Simulation summary

Q: What does r2SCAN give for a Ga atom (bonded to 4 O; 3.29 Å from the defect) (the higher in shift of 2 such) at interstitial H (charge -1; as H on metal; nearest metals Ga at 1.6 Å, Ga at 1.8 Å, Ga at 3.3 Å, Ga at 3.3 Å and Ga at 3.4 Å) in glassy Ga2O3 (remark: not checked against measurements; a learned potential made the glass; usually not the lowest form at this charge; without the cell's charged background, about 0.2 eV higher per unit of positive charge; with the core hole its sign may differ)?
A: The ΔE_B(Ga 1s, initial state) with respect to the pristine-film Ga average is 0.26 eV and the initial-state Ga 1s core-level shift (CLS) from the same atom's binding energy in the pristine structure is 0.15 eV.

Q: What does r2SCAN give for a Ga atom (bonded to 4 O; 3.19 Å from the defect) at an O vacancy (charge 0; the missing O was bonded to 1 In and 3 Ga; nearest metals Ga at 1.5 Å, Ga at 2.0 Å, Ga at 2.4 Å, In at 2.5 Å and Ga at 3.2 Å) in amorphous indium gallium zinc oxide with an atomic ratio of In:Ga:Zn = 1:4:1 (remark: not checked against measurements; a learned potential made the glass; with the core hole its sign may differ)?
A: The ΔE_B(Ga 1s, initial state) with respect to the pristine-film Ga average is -0.05 eV and the initial-state Ga 1s core-level shift (CLS) from the same atom's binding energy in the pristine structure is 0.06 eV.

Q: What does r2SCAN give for a Ga atom (bonded to 5 O; 3.67 Å from the defect) at interstitial H (charge -1; as a hydroxyl; nearest metals Ga at 2.3 Å, In at 2.5 Å, In at 2.5 Å, In at 2.8 Å and Ga at 3.1 Å) in amorphous InGaO_x (In/Ga = 1/2) (remark: not checked against measurements; a learned potential made the glass; metals trap two of the electrons, and in HSE06 such forms are almost never as stable as charge +1; includes a lasting rearrangement of the glass; without the cell's charged background, about 0.2 eV higher per unit of positive charge; with the core hole its sign may differ)?
A: The ΔE_B(Ga 1s, initial state) with respect to the pristine-film Ga average is -0.01 eV and the initial-state Ga 1s core-level shift (CLS) from the same atom's binding energy in the pristine structure is 0.19 eV.

Task: estimate the r2SCAN result for a Ga atom (with a share of the trapped electrons; neighbours O at 1.83, 1.90 and 1.95 Å; nearest metal Ga at 2.43 Å; 3.82 Å from the defect) at interstitial H (charge -1; as a hydroxyl; nearest metals Ga at 2.4 Å, Ga at 2.5 Å, Ga at 2.8 Å, Ga at 3.0 Å and Ga at 3.2 Å) in amorphous GaZnO_x (Ga/Zn = 5/1) (remark: not checked against measurements; a learned potential made the glass; metals trap two of the electrons; includes a lasting rearrangement of the glass; without the cell's charged background, about 0.2 eV higher per unit of positive charge; with the core hole its sign may differ).
Answer: ΔE_B(Ga 1s, initial state) with respect to the pristine-film Ga average -0.64 eV and initial-state Ga 1s core-level shift (CLS) from the same atom's binding energy in the pristine structure -0.30 eV

Task: estimate the r2SCAN result for a Ga atom (with a share of the trapped electrons; neighbours O at 1.85, 1.86 and 2.13 Å; nearest metal Ga at 2.41 Å; 2.76 Å from the defect) at interstitial H (charge -1; as a hydroxyl; nearest metals Zn at 2.2 Å, Zn at 2.5 Å, Ga at 2.7 Å, Ga at 2.8 Å and Ga at 3.0 Å) in amorphous GaZnO_x (Ga/Zn = 1/1) (remark: not checked against measurements; a learned potential made the glass; metals trap two of the electrons; without the cell's charged background, about 0.2 eV higher per unit of positive charge; with the core hole its sign may differ).
Answer: ΔE_B(Ga 1s, initial state) with respect to the pristine-film Ga average -0.26 eV and initial-state Ga 1s core-level shift (CLS) from the same atom's binding energy in the pristine structure -0.18 eV

Task: estimate the r2SCAN result for a Ga atom (bonded to 4 O; 3.55 Å from the defect) at an O vacancy holding one H (charge -1; as H on metal; the missing O was bonded to 1 In and 2 Ga; nearest metals Ga at 1.3 Å, Ga at 1.8 Å, In at 2.4 Å, Ga at 3.1 Å and Ga at 3.6 Å) in amorphous InGaO_x (In/Ga = 1/5) (remark: not checked against measurements; a learned potential made the glass; the structure isn't a minimum in HSE06; it may ionize in a larger cell; metals trap two of the electrons, and in HSE06 such forms are almost never as stable as charge +1; without the cell's charged background, about 0.2 eV higher per unit of positive charge; with the core hole its sign may differ).
Answer: ΔE_B(Ga 1s, initial state) with respect to the pristine-film Ga average -0.19 eV and initial-state Ga 1s core-level shift (CLS) from the same atom's binding energy in the pristine structure -0.14 eV

Task: estimate the r2SCAN result for a Ga atom (bonded to 4 O; 3.74 Å from the defect) at an O vacancy (charge 0; the missing O was bonded to 2 Ga and 1 Zn; nearest metals Ga at 1.5 Å, Ga at 1.6 Å, Zn at 3.3 Å, Ga at 3.3 Å and Ga at 3.5 Å) in amorphous GaZnO_x (Ga/Zn = 2/1) (remark: not checked against measurements; a learned potential made the glass; with the core hole its sign may differ).
Answer: ΔE_B(Ga 1s, initial state) with respect to the pristine-film Ga average -0.08 eV and initial-state Ga 1s core-level shift (CLS) from the same atom's binding energy in the pristine structure -0.27 eV

Task: estimate the r2SCAN result for a Ga atom (neighbours O at 1.84, 1.85, 1.85 and 1.86 Å; nearest metal Ga at 2.98 Å) in amorphous In-Ga-Zn oxide (In:Ga:Zn = 3:2:1) (defect-free, quenched sample 4) (remark: not checked against measurements; a learned potential made the glass).
Answer: ΔE_B(Ga 1s, initial state) with respect to the pristine-film Ga average -0.22 eV

Task: estimate the r2SCAN result for a Ga atom (bonded to 4 O; 3.67 Å from the defect) at interstitial H (charge -1; as a hydroxyl; nearest metals Ga at 2.6 Å, In at 2.7 Å, In at 2.9 Å, In at 2.9 Å and Ga at 2.9 Å) in amorphous InGaO_x (In/Ga = 1/1) (remark: not checked against measurements; a learned potential made the glass; metals trap two of the electrons, and in HSE06 such forms are almost never as stable as charge +1; without the cell's charged background, about 0.2 eV higher per unit of positive charge; with the core hole its sign may differ).
Answer: ΔE_B(Ga 1s, initial state) with respect to the pristine-film Ga average 0.00 eV and initial-state Ga 1s core-level shift (CLS) from the same atom's binding energy in the pristine structure -0.02 eV